DFT results

| formula | space group | system | theory | average DOS within approximately ±0.4 eV of the Fermi level [states/eV per atom] |
|---|---|---|---|---|
| Sc2Ni5Cu5 | Pmmm | Hf substituting for Sc (next to 10 Cu and 8 Ni), 1 in 4 | GGA-PBEsol | 0.730 |
| In3LaSc2 | P4/mmm | Ti_{Sc} defect, 1 in 8 | v2-sregTM | 0.819 |
| Pd12Ti3Zr | P4/mmm | neutral V_{Ti} defect (site 1 of 2), 32-atom cell | HSE | 0.225 |
| Ba2GaBi5 | I4mm | neutral Ba vacancy, 32-atom cell | LDA | 0.522 |
| NbS2Te2W | - | neutral V_{W} defect in a sheet, 36-atom cell | r2SCAN+SOC | 0.401 |
| MAX-phase CGaTa2 | - | - | GGA-PBEsol | 0.346 |
| Al5Ni4Ru | P4/m | - | TM | 0.461 |
| Sn4AsSeS2 | P2/m | neutral S-on-As antisite, 32-atom cell | HSE12 | 0.244 |